| compound | space group | system | theory | remark | result |
|---|---|---|---|---|---|
| the reaction Co(Me-amd)2* → Co(CH3NC(CH3)NCH2)(Me-amd)* + H* on Co/Si-terminated CoSi(100) precovered with 2.6 N(CH3)2 per nm² | - | 1.56 nm² cell, Me-amd: N,N'-dimethylacetamidinate | rev-vdW-DF2 | - | C-H separation at the saddle point for the dissociating bond 1.55 Å; TS imaginary mode frequency with a frozen slab (absolute value) 760 cm^-1; net charge on the adsorbate at the saddle point (Bader partitioning) -1.03 e; ZPE correction to the forward barrier -0.22 eV |
| magnesium aluminium oxide spinel | - | Sc replacing Mg (Sc(Mg)) | DD-RSH-CAM | this method missed its lab check on levels | zero-phonon line for hole capture in charge state 0 8.19 eV; Franck–Condon shift for hole capture at charge 0 1.38 eV; average phonon energy for hole capture in charge state 0 89 meV; lower-bound Huang-Rhys factor for capture of a hole by the defect with charge 0 15.5; classical activation energy for non-radiative capture of a hole by the defect with charge 0 8.43 eV; emission peak energy for radiative hole capture in charge state 0 6.82 eV |
| GaAs (F-43m) with Ca on 3.12% of the Ga sites (6.9×10²⁰ cm⁻³) | - | periodic array of neutral dopants, at the undoped r2SCAN lattice, no spin-orbit coupling | TASK on r2SCAN geometries | not checked against measurements | rigid-band Fermi energy measured downward from the valence band edge of the dopant-free host at matched hole density 0.236 eV; g(E_F) of the undoped host in the rigid-band model at equal hole concentration 4.6e+21 per eV per cm³ |
| reaction Ru(dmpd)2* + O* → Ru(dmpd)* + CH3C(CH2)CHC(CH2)(CH3)O* on Ru(10-15) precovered with 5.9 O per nm² | - | 1.69 nm² cell, dmpd: 2,4-dimethylpentadienyl | r2SCAN+rVV10//rev-vdW-DF2 | the same calculation in rev-vdW-DF2 missed its lab check on clean surfaces' barriers; the layer rearranges into a higher form than its reference, and a lower one may exist; the search may have missed a lower arrangement of the layer; DFT didn't follow the whole path | activation energy relative to the separately adsorbed reactants 1.63 eV |
| aqueous cleavage of the Si-N bond of Si(SiH3)3-NHSiH3 (a cluster model of silicon-rich nitride) by F⁻ | - | associative attack at 1 molar etchant, with 3 more water molecules included explicitly | r2SCAN-D4/SMD//B3LYP-D4 | this method missed its lab check; the vibrations don't confirm a saddle | G(TS3, Si-N breaking) − ΣG(isolated reactants) at 25 °C 72.8 kJ mol⁻¹ |
| the gas-phase ion-pair formation e⁻ + Sn(tBu)(NMe2)3 → Sn(tBu)(NMe2)2⁻ + NMe2⁺ (rearranged) + e⁻ | - | - | B2GP-PLYP-D3(BJ)//ωB97X-D3(BJ) | not checked against measurements | thermochemical threshold at 0 K 6.24 eV |
| amorphous InGaZnO_x (In/Ga/Zn molar ratio 5/1/6) | - | O atom (bonded to 3 In and 1 Zn; to 3 In without the defect; 2.72 Å from the defect) at an O vacancy with one H 2.5 Å away (charge -1; as H on metal; the missing O was bonded to 3 In; the metals nearest to the vacant site are In at 1.9 Å, In at 2.2 Å, In at 2.4 Å, In at 2.5 Å and Ga at 3.6 Å) | DFT-r2SCAN | such values missed their lab check; a learned potential made the glass; it may ionize in a larger cell; metals trap two of the electrons, and in HSE06 such forms are almost never as stable as charge +1; includes a lasting rearrangement of the glass | C_Q (e²qQ/h) of ¹⁷O 1.86 MHz; η_Q 0.82 |
| zinc-blende carborundum | - | missing Si atom adjacent to B replacing Si (v(Si)–B(Si)), most stable configuration of each charge state | DFT-HSE06 | the spin is unsure; the pair may not be bound; not checked against measurements | thermodynamic transition level ε(-1/-2) relative to the valence band maximum at a hydrostatic volumetric strain of -1.5% 1.845 eV; thermodynamic transition level ε(-1/-2) relative to the valence band maximum at a hydrostatic volumetric strain of +1.5% 1.861 eV; charge transition level ε(-1/-2) relative to the VBM at -2% biaxial strain in the (001) plane, most favorable defect orientation 1.754 eV; charge transition level ε(-1/-2) relative to the VBM at +2% biaxial strain in the (001) plane, most favorable defect orientation 1.714 eV; (-1/-2) charge transition level above the VBM at -1% strain under uniaxial stress along [110], most favorable defect orientation 1.768 eV; (-1/-2) charge transition level above the VBM at +1% strain under uniaxial stress along [110], most favorable defect orientation 1.800 eV |
| gaseous C2H6 | - | name: ethane | binary-encounter-Bethe (BEB) theory on G0W0 levels//ωB97X-D3(BJ) | this method missed its lab check | peak electron-impact TICS 6.36 Å² |
| P (elemental phosphorus) | Cmce | black-P-type (axes a < c < b), uniaxial tensile stress along [100] | r2SCAN+rVV10 | - | volume strain ε_V in tension at ε = 15% -3.5 %; volume strain ε_V in tension at ε = 17.5% -3.1 %; volume strain ε_V in tension at ε = 20% -2.6 % |
| In2O3 (Ia-3) at a substitutional S doping level of 1.9×10²¹/cm³ (4.17% of O positions) | - | periodic neutral impurities, r2SCAN lattice of the undoped host, spin-orbit coupling neglected | TASK on r2SCAN geometries | not checked against measurements | host-core-aligned shift of the valence band maximum (VBM) with doping 0.018 eV; Bloch spectral weight of the VB edge 94 %; percentage contribution of sulfur to the valence band maximum (VBM) 11 %; shift of the conduction band minimum on doping, referenced to the host atomic cores 0.168 eV; spectral weight P_Km(k) of the conduction band edge state 95 %; CBM weight on S 2.5 % |
| bare silicon (001) surface with a 2×1 reconstruction | - | band of the antisymmetric B-H stretch of BH2 bonded to Si and Sn (one mode per cell) at the reacting site after the step BH3(g) → BH2* + H* (at the two atoms of one dimer (bare Si and bare Sn)), cell area 2.4 nm² | DFT-PBEsol | the product may have lower forms | mean internuclear distance r of the bonds taking part in the stretch 1.212 Å |
| amorphous oxide of In and Ga in the atomic ratio 2:1 | - | Ga atom (bonded to 4 O; 2.32 Å from the defect) at interstitial H (charge -1; as H on metal; nearest metals In at 1.9 Å, In at 1.9 Å, Ga at 2.3 Å, In at 3.2 Å and Ga at 3.3 Å) | DFT-r2SCAN | such values missed their lab check; a learned potential made the glass; usually not the lowest form at this charge; the sign means little, as η is near 1 | ⁷¹Ga quadrupolar coupling constant C_Q 13.1 MHz; η_Q 0.97 |
| Ge on Hf's site near the interface of monoclinic HfO2(001) on amorphous SiO2 | - | m-HfO2, 0.5 Å from interface 2, 7×O coordination | TASK | one site in one model; a metastable level in HSE06; the same calculation in HSE06 missed its lab check | 0/-1 transition energy with respect to the valence-band top of monoclinic HfO2 4.39 eV; -1/-2 transition energy with respect to the valence-band top of monoclinic HfO2 3.64 eV |
| zinc-blende ZnS | - | H in an interstitial position (H(i)), overall spin moment 1 μB when the defect charge is 0, 0 μB when it is -1 | DFT-HSE06 | one charge is never the lowest (negative U); such values missed their lab check | structural relaxation energy of the q = 0 state from the atomic positions of the q = -1 state 0.90 eV; Huang–Rhys factor S for relaxation in charge state 0 from the geometry of charge state -1 54; effective vibrational quantum ħΩ at charge 0 along the generalized coordinate Q between charge states 0 and -1 16 meV; structural relaxation energy of the q = -1 state from the atomic positions of the q = 0 state 0.96 eV; Huang–Rhys factor S for relaxation in charge state -1 from the geometry of charge state 0 48; effective vibrational quantum ħΩ at charge -1 along the generalized coordinate Q between charge states 0 and -1 19 meV |
| the gas-phase ligand exchange InHCl2 + SiH4 → InH2Cl + SiH3Cl | - | - | ωB97X-D3(BJ) | - | newly formed In–H bond distance in product 1 1.70 Å; Mayer bond order (MBO) of the newly formed In–H bond in the first product 0.95; Hirshfeld partial charge on the In atom of the first product 0.55 e; Si-Cl distance (new bond, second product) 2.05 Å; second-product Mayer bond order for the newly created Si–Cl bond 1.13; Hirshfeld charge of the silicon atom in the second product 0.34 e |
| gas-phase RuCl2(CO)3 + CH3 → RuCl(CO)3 + CH3Cl abstraction transition state | - | reaction path with spin multiplicity 2 | ωB97X-V | - | unsigned imaginary frequency ν_i 683 cm^-1; additional inter-reactant Ru–C bond distance 2.51 Å; Ru-C Mayer bond order (extra bond between the reactants) 0.37; sum of Hirshfeld charges on the atoms of the first reactant -0.13 e; excess of spin-up over spin-down electrons on the first reactant's atoms 0.79 |
| amorphous InGaZnO_x (In/Ga/Zn molar ratio 1/4/1) | - | O atom (bonded to 1 In and 2 Ga; 1.81 Å from the defect) at an O vacancy (charge 0; the missing O was bonded to 3 Ga; nearest metals Ga at 2.2 Å, Ga at 2.3 Å, Ga at 2.3 Å, Zn at 2.8 Å and Ga at 3.1 Å) | LAK on r2SCAN geometries | such values missed their lab check; a learned potential made the glass; includes a lasting rearrangement of the glass; the sign means little, as η is near 1 | C_Q (e²qQ/h) of ¹⁷O -4.29 MHz |
| C | Fd-3m | Mg on C's site next to Sn on C's site, charge +1, spin 1/2, about Cs symmetry, nucleus: C with 3 C at 1.49 to 1.61 Å, 1 Mg at 1.85 Å and 1 Sn at 2.31 Å, 3.09 Å from the atom with the most spin | DD-PBE0 on HSE06 geometries | - | carbon-13 contact hyperfine coupling -9.88 MHz; b(¹³C) (where A∥ = a + 2b) -1.40 MHz; Voronoi spin population of the atom -0.011 electrons |
| transition state of the gas-phase reaction Hf(CH3O)(MeCp)2(CH3) + SiH3OSiOSiH3 → Hf(Si(CH3)(OSiH3)2)(CH3O)(MeCp)2 | - | singlet path; second reactant: a molecular model of a twofold Si, which is a silylene; surface modeled: silica | ωB97X-D3(BJ) | - | unsigned imaginary frequency ν_i 63 cm^-1; sum of Hirshfeld charges on the atoms of the first reactant 0.08 e |
| gas-phase ion-pair formation e⁻ + Cu(NMe2) → Cu⁻ + NMe2⁺ (rearranged) + e⁻ | - | - | PBE0-D3(BJ)//ωB97X-D3(BJ) | not checked against measurements | thermochemical threshold at 0 K 6.50 eV |
| hydroxylated α-Al2O3(0001) surface with 15.3 bridging OH groups per nm² | - | ordered monolayer of the aminosilane C15H33NSi (O-H* + R-SiMe2(NMe2) → O-SiMe2R* + HNMe2, R = undec-10-enyl) | rev-vdW-DF2 | this kind of calculation missed its lab check | most favourable monolayer density in terms of energy per molecule (of 2.04, 2.56 and 3.41) 2.04 molecules/nm² |
| gaseous GaMe2(NCO) | - | name: (isocyanato)dimethylgallium | G0W0@ωB97X-D3(BJ)//ωB97X-D3(BJ) | not checked against measurements | IE of occupied level 2, numbered from the top with degenerate levels merged 10.7 eV; IE of occupied level 3, numbered from the top with degenerate levels merged 11.2 eV; IE of occupied level 4, numbered from the top with degenerate levels merged 12.7 eV; IE of occupied level 5, numbered from the top with degenerate levels merged 14.5 eV; IE of occupied level 6, numbered from the top with degenerate levels merged 15.2 eV; IE of occupied level 7, numbered from the top with degenerate levels merged 16.5 eV |
| loss of one H from BH2OC(CF3)(CHC(CF3)(O))* to form BHOC(CF3)(CHC(CF3)(O))* and H* on iridium (111) | - | - | harmonic transition-state theory on r2SCAN+rVV10//rev-vdW-DF2 | the same calculation in rev-vdW-DF2 missed its lab check on barriers; the path may not begin at the reactant's pose; no saddle was found on the path | log10 of the backward rate constant in site⁻¹ s⁻¹ at 300 °C and unit coverages 11.3 |